Calculated properties

6-coordinate surface site on α-AlF$_{3}$(01$\bar{1}$2), ligand transfer F* + SiBr4 → Br* + SiFBr3, which hands Br to a top Al atom (originally bonded to 6 F), 1.92 nm² cell by rev-vdW-DF2//r2SCAN+rVV10 (remark: r2SCAN+rVV10 missed its lab check on barriers; the saddle may be that of another motion) → E$_{a}$ from the initial state of the path 0.33 eV, transition-state energy vs. reactants at infinite separation -0.16 eV, barrier for the reverse step, starting from the adsorbed products 0.39 eV
HfO$_{2}$/Ge(001) interface, O atom (bonded to 1 Ge at 1.75 Å and 1 Hf at 2.10 Å with an angle of 155°; 3.2 Å from the defect's centre; 0.6 Å into the amorphous HfO2 from the interface) at a Ge dangling bond (backed by three Ge) with added F (charge 0; 0.1 Å into the amorphous HfO2 from the interface) in a stack by PBEsol ΔSCF on HSE06 geometries (remark: atoms' shifts narrowly missed their lab check; one small model of the interface; includes a wider rearrangement of the stack; atoms move off their sites) → O 1s CLS vs. the same atom with the defect absent 0.41 eV, O 1s chemical shift due to initial-state effects, relative to the same atom in the defect-free system 0.91 eV, ΔE$_{B}$^final(O 1s), screening term only, vs. the same atom without the defect -0.50 eV